Relaxed structures from a DFT study of Mn on Ga's site at the Ga core of the Lomer edge dislocation in GaAs (F-43m)

They can include metastable forms and reference structures, such as a clean host or a free molecule. Learned potentials proposed many of the starting structures, and made any amorphous part.

The defect in the dipole's cell (As280Ga279Mn, net moment 4 μB), relaxed in r2SCAN:
560
Lattice="19.9079 -20.1493 -2.0116 19.9108 20.1493 1.9971 0 0 16.0337" pbc="T T T"
Ga 19.957 -18.001 -0.009
As 22.052 -16.567 -0.011
As 18.076 -16.511 -0.009
Ga 24.433 -12.285 -0.013
Ga 20.442 -12.25 -0.01
Ga 16.547 -12.14 -0.008
Ga 12.633 -11.975 -0.006
As 26.501 -10.869 -0.004
As 18.533 -10.752 -0.008
As 22.453 -10.812 -0.01
As 10.616 -10.67 -0.005
As 14.639 -10.675 -0.008
Ga 8.626 -6.671 -0.002
Ga 12.602 -6.671 -0.007
Ga 16.504 -6.56 -0.008
Ga 20.372 -6.474 -0.009
Ga 24.378 -6.465 -0.01
Ga 28.469 -6.382 -0.011
Ga 32.584 -6.383 -0.012
As 10.615 -5.364 -0.004
As 6.722 -5.221 -0.002
As 14.507 -5.221 -0.006
As 18.36 -5.034 -0.008
As 22.319 -5.022 -0.008
As 26.358 -4.974 -0.01
As 34.694 -4.975 -0.012
As 30.527 -4.856 -0.011
Ga 9.394 -1.237 -0.01
Ga 11.829 -1.239 0.001
Ga 5.564 -0.813 -0.002
Ga 15.664 -0.813 -0.006
Ga 1.547 -0.736 -0.001
Ga 19.685 -0.736 -0.007
Ga 23.727 -0.696 -0.008
Ga 37.327 -0.696 -0.014
Ga 27.821 -0.622 -0.01
Ga 33.235 -0.62 -0.013
As 19.555 -19.401 1.996
Ga 18.295 -15.095 1.995
Ga 22.265 -15.142 1.992
As 20.332 -13.674 1.994
As 24.353 -13.743 1.99
As 16.477 -13.518 1.996
Ga 18.535 -9.359 1.996
Ga 22.458 -9.367 1.994
Ga 26.495 -9.388 1.996
Ga 10.616 -9.328 1.999
Ga 14.632 -9.33 1.996
As 8.606 -8.014 2.002
As 12.626 -8.014 1.997
As 16.582 -7.93 1.996
As 20.474 -7.898 1.995
As 24.461 -7.922 1.997
As 28.513 -7.877 1.994
Ga 10.61 -4.033 2
Ga 6.837 -3.86 2.003
Ga 14.389 -3.859 1.998
Ga 18.161 -3.621 1.996
Ga 22.13 -3.592 1.996
Ga 26.222 -3.519 1.994
Ga 34.832 -3.52 1.992
Ga 30.528 -3.364 1.993
As 8.789 -2.516 1.995
As 12.437 -2.518 2.007
As 5.115 -2.21 2
As 16.113 -2.21 1.997
As 20.049 -2.143 1.997
As 24.059 -2.114 1.996
As 36.993 -2.115 1.99
As 28.225 -2.023 1.994
As 32.83 -2.022 1.992
Ga 8.231 1.897 2.016
Ga 12.995 1.895 2.02
Ga 4.077 2.106 1.999
Ga 17.154 2.104 1.997
Ga 21.184 2.148 1.997
Ga 25.127 2.207 1.996
Ga 35.926 2.208 1.989
Ga 28.791 2.686 1.994
Ga 32.259 2.681 1.992
As 10.616 3.041 2.014
As 6.267 3.46 1.99
As 14.963 3.456 1.994
As 19.088 3.58 1.999
As 23.066 3.637 1.998
As 26.768 3.936 1.994
As 34.281 3.933 1.991
As 30.526 4.28 1.993
Ga 8.576 7.722 1.978
Ga 12.658 7.722 1.98
Ga 16.708 7.863 1.999
Ga 20.7 7.898 1.999
Ga 24.594 8.01 1.996
Ga 28.511 8.174 1.994
As 10.617 9.234 1.997
As 14.641 9.28 2.009
As 18.688 9.334 2.001
As 22.609 9.396 1.998
As 26.504 9.474 1.996
Ga 24.638 13.588 1.997
Ga 16.767 13.683 2
Ga 20.77 13.674 1.999
As 18.824 15.126 1.998
As 22.781 15.114 1.997
Ga 19.953 -18.001 4
As 22.047 -16.565 3.997
As 18.074 -16.51 3.999
Ga 20.446 -12.25 3.998
Ga 24.439 -12.289 3.994
Ga 16.549 -12.141 4
Ga 12.633 -11.976 4.002
As 26.516 -10.887 3.995
As 18.535 -10.753 3.999
As 22.459 -10.815 3.997
As 10.616 -10.671 4.003
As 14.64 -10.676 4
Ga 8.626 -6.673 4.006
Ga 12.602 -6.673 4.001
Ga 16.505 -6.561 4.001
Ga 20.373 -6.475 3.999
Ga 24.378 -6.466 4
Ga 28.47 -6.382 3.997
Ga 32.583 -6.383 3.997
As 10.615 -5.365 4.004
As 6.722 -5.223 4.006
As 14.508 -5.223 4.002
As 18.361 -5.035 4
As 22.319 -5.022 4.001
As 26.359 -4.974 3.999
As 34.694 -4.975 3.997
As 30.527 -4.855 3.998
Ga 9.393 -1.24 4
Ga 11.83 -1.242 4.012
Ga 5.548 -0.825 4.011
Ga 15.68 -0.825 4.007
Ga 1.544 -0.737 4.006
Ga 19.689 -0.737 4.001
Ga 23.728 -0.696 4
Ga 37.325 -0.696 3.994
Ga 27.821 -0.621 3.998
Ga 33.235 -0.62 3.996
As 7.735 0.514 4.007
As 13.494 0.511 4.013
As 3.677 0.698 4.003
As 17.554 0.697 4
As 21.587 0.748 4.001
As 25.624 0.82 4.001
As 35.43 0.82 3.994
As 29.28 1.348 3.998
As 31.767 1.343 3.996
Ga 10.616 4.59 3.982
Ga 6.416 4.904 3.993
Ga 14.815 4.901 3.996
Ga 18.875 5.006 4.002
Ga 22.847 5.054 4.002
Ga 26.678 5.309 3.999
Ga 34.374 5.306 3.995
Ga 30.527 5.58 3.997
As 8.589 6.206 3.99
As 12.643 6.206 3.991
As 16.786 6.404 4.003
As 20.81 6.473 4.003
As 24.664 6.633 4
As 28.517 6.84 3.998
As 32.537 6.84 3.995
Ga 10.618 10.736 3.996
Ga 14.649 10.761 4.008
Ga 18.685 10.78 4.005
Ga 22.607 10.79 4.002
Ga 26.51 10.819 4
As 16.682 12.226 4.008
As 20.668 12.25 4.003
As 24.56 12.218 4.001
As 12.63 12.272 4.005
Ga 22.98 16.527 4
Ga 19.014 16.557 4.002
As 21.094 18.007 4
As 19.554 -19.401 6.004
Ga 18.295 -15.094 6.004
Ga 22.264 -15.142 6.002
As 20.332 -13.673 6.002
As 24.352 -13.741 6.001
As 16.477 -13.517 6.005
Ga 18.537 -9.36 6.004
Ga 22.461 -9.369 6.002
Ga 26.504 -9.401 6.002
Ga 10.616 -9.329 6.008
Ga 14.633 -9.331 6.004
As 8.605 -8.016 6.01
As 12.627 -8.016 6.005
As 16.583 -7.931 6.004
As 20.477 -7.9 6.003
As 24.468 -7.929 6.002
As 28.514 -7.879 6.002
Ga 10.61 -4.037 6.009
Ga 6.836 -3.863 6.011
Ga 14.39 -3.862 6.006
Ga 18.166 -3.625 6.006
Ga 22.13 -3.591 6.004
Ga 26.223 -3.519 6.002
Ga 34.831 -3.52 6.001
Ga 30.528 -3.363 6.001
As 8.788 -2.52 6.003
As 12.437 -2.522 6.016
As 5.111 -2.217 6.012
As 16.118 -2.217 6.009
As 20.05 -2.143 6.005
As 24.06 -2.114 6.004
As 36.992 -2.115 5.999
As 28.226 -2.022 6.003
As 32.83 -2.022 6
Ga 8.187 1.902 6.006
Ga 13.039 1.899 6.009
Ga 4.06 2.099 6.009
Ga 17.17 2.097 6.006
Ga 21.188 2.147 6.005
Ga 25.128 2.207 6.005
Ga 35.925 2.208 5.998
Ga 28.791 2.686 6.002
Ga 32.259 2.681 6
As 10.615 3.1 6.016
As 6.245 3.464 6.004
As 14.985 3.46 6.008
As 19.093 3.582 6.007
As 23.067 3.638 6.006
As 26.768 3.936 6.003
As 34.281 3.934 5.999
As 30.526 4.28 6.001
Ga 8.604 7.704 5.998
Ga 12.63 7.704 5.999
Ga 16.702 7.858 6.007
Ga 20.696 7.897 6.007
Ga 24.592 8.009 6.005
Ga 28.51 8.174 6.002
As 10.617 9.236 6.005
As 14.626 9.261 6.007
As 18.683 9.332 6.008
As 22.606 9.395 6.006
As 26.503 9.473 6.004
Ga 24.637 13.587 6.005
Ga 16.767 13.683 6.011
Ga 20.769 13.674 6.007
As 18.824 15.127 6.007
As 22.781 15.113 6.004
Ga 19.953 -18.001 8.009
As 22.047 -16.565 8.007
As 18.074 -16.51 8.008
Ga 20.446 -12.25 8.008
Ga 24.439 -12.289 8.008
Ga 16.549 -12.141 8.009
Ga 12.633 -11.976 8.011
As 26.515 -10.887 8.008
As 18.535 -10.753 8.008
As 22.458 -10.814 8.006
As 10.616 -10.671 8.012
As 14.64 -10.676 8.009
Ga 8.625 -6.675 8.014
Ga 12.603 -6.675 8.009
Ga 16.506 -6.562 8.008
Ga 20.375 -6.477 8.007
Ga 24.378 -6.466 8.004
Ga 28.47 -6.382 8.006
Ga 32.583 -6.383 8.006
As 10.615 -5.368 8.012
As 6.721 -5.225 8.014
As 14.508 -5.225 8.011
As 18.363 -5.038 8.009
As 22.32 -5.023 8.006
As 26.359 -4.974 8.006
As 34.693 -4.976 8.004
As 30.527 -4.856 8.005
Ga 9.394 -1.243 8.007
Ga 11.83 -1.245 8.019
Ga 5.548 -0.824 8.015
Ga 15.679 -0.824 8.011
Ga 1.542 -0.739 8.016
Ga 19.691 -0.739 8.01
Ga 23.729 -0.696 8.008
Ga 37.325 -0.696 8.003
Ga 27.821 -0.621 8.007
Ga 33.234 -0.62 8.004
As 7.744 0.521 8.011
As 13.484 0.518 8.016
As 3.676 0.697 8.014
As 17.555 0.695 8.012
As 21.586 0.748 8.01
As 25.624 0.82 8.009
As 35.43 0.821 8.002
As 29.28 1.348 8.006
As 31.767 1.344 8.005
Ga 10.616 4.624 8.013
Ga 6.41 4.903 8.012
Ga 14.821 4.901 8.014
Ga 18.877 5.005 8.012
Ga 22.847 5.054 8.01
Ga 26.678 5.309 8.007
Ga 34.374 5.307 8.003
Ga 30.527 5.58 8.005
As 8.584 6.209 8.013
As 12.648 6.209 8.014
As 16.788 6.405 8.014
As 20.809 6.474 8.012
As 24.663 6.633 8.009
As 28.517 6.84 8.007
As 32.537 6.84 8.004
Ga 10.618 10.736 8.013
Ga 14.639 10.747 8.013
Ga 18.681 10.778 8.012
Ga 22.604 10.789 8.01
Ga 26.509 10.818 8.008
As 16.675 12.218 8.012
As 20.665 12.248 8.01
As 24.559 12.217 8.009
As 12.629 12.269 8.013
Ga 22.975 16.523 8.01
Ga 19.014 16.558 8.01
As 21.093 18.007 8.008
As 19.554 -19.401 10.013
Ga 18.295 -15.095 10.012
Ga 22.265 -15.142 10.013
As 20.331 -13.673 10.012
As 24.353 -13.742 10.012
As 16.477 -13.518 10.014
Ga 18.536 -9.359 10.012
Ga 22.458 -9.367 10.01
Ga 26.495 -9.388 10.007
Ga 10.616 -9.328 10.016
Ga 14.632 -9.331 10.013
As 8.606 -8.015 10.019
As 12.627 -8.015 10.014
As 16.582 -7.931 10.013
As 20.474 -7.899 10.012
As 24.461 -7.922 10.007
As 28.513 -7.877 10.01
Ga 10.61 -4.037 10.015
Ga 6.836 -3.863 10.019
Ga 14.391 -3.862 10.014
Ga 18.166 -3.626 10.012
Ga 22.132 -3.593 10.012
Ga 26.223 -3.52 10.01
Ga 34.831 -3.521 10.008
Ga 30.528 -3.364 10.01
As 8.788 -2.521 10.01
As 12.437 -2.522 10.023
As 5.111 -2.217 10.017
As 16.118 -2.217 10.013
As 20.05 -2.144 10.015
As 24.06 -2.115 10.012
As 36.991 -2.115 10.007
As 28.226 -2.023 10.011
As 32.829 -2.023 10.008
Ga 8.187 1.901 10.017
Ga 13.039 1.9 10.019
Ga 4.06 2.098 10.021
Ga 17.17 2.097 10.018
Ga 21.188 2.147 10.014
Ga 25.128 2.207 10.013
Ga 35.925 2.208 10.006
Ga 28.791 2.686 10.01
Ga 32.259 2.681 10.009
As 10.615 3.1 10.01
As 6.245 3.463 10.019
As 14.985 3.46 10.023
As 19.093 3.582 10.017
As 23.067 3.638 10.015
As 26.768 3.936 10.011
As 34.281 3.934 10.008
As 30.526 4.28 10.01
Ga 8.604 7.704 10.028
Ga 12.63 7.703 10.029
Ga 16.702 7.858 10.02
Ga 20.696 7.897 10.017
Ga 24.592 8.01 10.013
Ga 28.51 8.174 10.011
As 10.617 9.236 10.021
As 14.626 9.261 10.02
As 18.683 9.332 10.018
As 22.606 9.395 10.015
As 26.503 9.473 10.013
Ga 24.636 13.586 10.013
Ga 16.766 13.682 10.014
Ga 20.767 13.672 10.014
As 18.823 15.126 10.013
As 22.779 15.11 10.013
Ga 19.957 -18.001 12.017
As 22.052 -16.567 12.016
As 18.076 -16.511 12.016
Ga 24.433 -12.284 12.016
Ga 20.442 -12.25 12.016
Ga 16.547 -12.14 12.017
Ga 12.632 -11.975 12.019
As 26.5 -10.868 12.006
As 18.533 -10.752 12.017
As 22.453 -10.812 12.014
As 10.616 -10.67 12.021
As 14.639 -10.676 12.018
Ga 8.626 -6.673 12.023
Ga 12.602 -6.673 12.018
Ga 16.505 -6.561 12.017
Ga 20.373 -6.475 12.016
Ga 24.378 -6.466 12.014
Ga 28.469 -6.382 12.015
Ga 32.584 -6.383 12.014
As 10.615 -5.365 12.021
As 6.722 -5.223 12.023
As 14.508 -5.223 12.02
As 18.361 -5.035 12.018
As 22.319 -5.022 12.016
As 26.358 -4.974 12.015
As 34.694 -4.975 12.013
As 30.527 -4.856 12.014
Ga 9.394 -1.241 12.013
Ga 11.83 -1.242 12.024
Ga 5.547 -0.825 12.019
Ga 15.68 -0.825 12.015
Ga 1.543 -0.737 12.025
Ga 19.689 -0.737 12.019
Ga 23.728 -0.696 12.017
Ga 37.325 -0.696 12.011
Ga 27.821 -0.622 12.015
Ga 33.234 -0.62 12.013
As 7.734 0.513 12.014
As 13.494 0.511 12.019
As 3.676 0.698 12.026
As 17.554 0.697 12.023
As 21.586 0.747 12.018
As 25.624 0.819 12.017
As 35.43 0.82 12.01
As 29.28 1.348 12.014
As 31.767 1.343 12.013
Ga 10.615 4.589 12.044
Ga 6.415 4.904 12.031
Ga 14.815 4.901 12.033
Ga 18.875 5.006 12.023
Ga 22.847 5.054 12.019
Ga 26.678 5.309 12.016
Ga 34.374 5.306 12.012
Ga 30.527 5.58 12.014
As 8.588 6.206 12.036
As 12.643 6.205 12.037
As 16.786 6.404 12.025
As 20.809 6.473 12.021
As 24.663 6.633 12.018
As 28.517 6.84 12.015
As 32.537 6.84 12.012
Ga 10.618 10.736 12.03
Ga 14.648 10.76 12.019
Ga 18.684 10.78 12.021
Ga 22.606 10.789 12.019
Ga 26.51 10.819 12.017
As 16.682 12.226 12.018
As 20.667 12.249 12.019
As 24.56 12.218 12.018
As 12.63 12.272 12.021
Ga 22.975 16.523 12.017
Ga 19.012 16.557 12.018
As 21.091 18.005 12.017
As 19.557 -19.401 14.021
Ga 18.289 -15.095 14.02
Ga 22.253 -15.14 14.019
As 20.322 -13.673 14.019
As 24.332 -13.741 14.018
As 16.473 -13.517 14.022
Ga 18.535 -9.359 14.021
Ga 22.458 -9.367 14.019
Ga 26.497 -9.391 14.018
Ga 10.616 -9.328 14.025
Ga 14.632 -9.33 14.021
As 8.606 -8.014 14.028
As 12.627 -8.014 14.023
As 16.582 -7.93 14.022
As 20.474 -7.898 14.021
As 24.462 -7.923 14.019
As 28.513 -7.877 14.019
Ga 10.61 -4.033 14.024
Ga 6.837 -3.859 14.027
Ga 14.389 -3.859 14.022
Ga 18.161 -3.621 14.022
Ga 22.13 -3.592 14.021
Ga 26.222 -3.519 14.019
Ga 34.832 -3.52 14.017
Ga 30.528 -3.364 14.018
As 8.789 -2.516 14.019
As 12.437 -2.518 14.031
As 5.115 -2.21 14.029
As 16.113 -2.21 14.025
As 20.048 -2.143 14.023
As 24.059 -2.114 14.021
As 36.993 -2.115 14.016
As 28.225 -2.023 14.019
As 32.83 -2.022 14.017
Ga 8.231 1.896 14.005
Ga 12.995 1.895 14.008
Ga 4.077 2.106 14.029
Ga 17.153 2.104 14.026
Ga 21.184 2.148 14.022
Ga 25.127 2.207 14.021
Ga 35.926 2.208 14.014
Ga 28.791 2.685 14.018
Ga 32.258 2.681 14.017
As 10.613 3.04 14.013
As 6.267 3.459 14.033
As 14.963 3.456 14.037
As 19.088 3.58 14.026
As 23.066 3.637 14.023
As 26.768 3.936 14.02
As 34.281 3.933 14.016
As 30.526 4.28 14.018
Ga 8.575 7.723 14.046
Ga 12.657 7.721 14.047
Ga 16.708 7.862 14.028
Ga 20.7 7.898 14.025
Ga 24.594 8.01 14.022
Ga 28.511 8.174 14.019
As 10.617 9.234 14.029
As 14.641 9.279 14.019
As 18.688 9.334 14.025
As 22.608 9.396 14.023
As 26.504 9.474 14.021
Ga 24.637 13.587 14.022
Ga 16.767 13.683 14.024
Ga 20.77 13.674 14.024
As 18.824 15.126 14.023
As 22.781 15.113 14.023
As 7.753 0.533 16.027
As 13.475 0.53 16.032
As 3.683 0.699 16.031
As 17.548 0.698 16.029
As 21.584 0.748 16.027
As 25.623 0.819 16.026
As 35.431 0.82 16.019
As 29.279 1.348 16.023
As 31.767 1.343 16.022
Mn 10.616 4.64 16.029
Ga 6.411 4.938 16.029
Ga 14.819 4.935 16.031
Ga 18.887 5.008 16.029
Ga 22.853 5.054 16.027
Ga 26.681 5.308 16.024
Ga 34.371 5.306 16.02
Ga 30.527 5.58 16.022
As 8.551 6.241 16.028
As 12.681 6.24 16.031
As 16.808 6.405 16.031
As 20.819 6.474 16.029
As 24.667 6.633 16.026
As 28.518 6.84 16.023
As 32.536 6.84 16.021
Ga 10.618 10.737 16.03
Ga 14.647 10.757 16.03
Ga 18.685 10.78 16.03
Ga 22.607 10.79 16.027
Ga 26.51 10.819 16.026
As 16.681 12.225 16.029
As 20.668 12.25 16.028
As 24.56 12.219 16.026
As 12.63 12.272 16.03
Ga 22.98 16.528 16.027
Ga 19.014 16.558 16.028
As 21.094 18.007 16.026
